Crystal & Case & Functional & Remark & 298 K reaction enthalpy [eV] \\
\hline
reaction 3 Rh(C2H4)2Cp(g) + 8 SiH3Cl(g) → Rh3Si4(s) + 3 CpH(g) + 4 SiCl2(g) + 6 C2H4(g) + 21/2 H2(g) & - & ωB97M(2) with measured sublimation enthalpies and rev-vdW-DF2's formation energy of the solid & the same calculation in ωB97M-V missed its lab check & 1.59 \\
reaction MoOCl4(g) + 2 NH3(g) → Mo(s) + N2(g) + 4 HCl(g) + H2O(g) & - & ωB97M-V with measured sublimation enthalpies & this method missed its lab check & -0.10 \\
the reaction Rh(C2H4)2(acac)(g) + 18 O3(g) → Rh(s) + 9 CO2(g) + 11/2 H2(g) + 18 O2(g) + 2 H2O(g) & acac: acetylacetonate & CCSD(T) with measured sublimation enthalpies & - & -65.95 \\
reaction NbF5(g) + 13/4 Si3H8(g) → NbSi2(s) + 5/4 SiF4(g) + 13/2 SiH4(g), per NbF5 consumed & - & ωB97M-V with measured sublimation enthalpies and rev-vdW-DF2's formation energy of the solid & this method missed its lab check & -5.89 \\
the reaction Ru(EtCp)2(g) + 14 O2(g) → Ru(s) + 14 CO2(g) + 9 H2(g) & - & CCSD(T) with measured sublimation enthalpies & - & -58.37 \\
reaction Ir(EtCp)(cod)(g) + 30 H2O(g) → Ir(s) + 15 CO2(g) + 81/2 H2(g) & cod: 1,5-cyclooctadiene & ωB97M(2) with measured sublimation enthalpies & the same calculation in ωB97M-V missed its lab check & 13.06 \\
the reaction Ti(N(CH3)2)2Cl2(g) + 4 SiHCl3(g) → TiSi2(s) + 2 SiCl4(g) + 2 CH3NCH2(g) + 6 HCl(g) & - & CCSD(T) with measured sublimation enthalpies and rev-vdW-DF2's formation energy of the solid & - & 6.67 \\
reaction 4 Ti(CH3)Cl3(g) + 5/2 [AlH(CH3)2]2(g) → TiAl2(s) + 3 TiCl4(g) + 3 Al(CH3)3(g) + 5 CH4(g) & - & CCSD(T) with measured sublimation enthalpies and rev-vdW-DF2's formation energy of the solid & - & -2.61 \\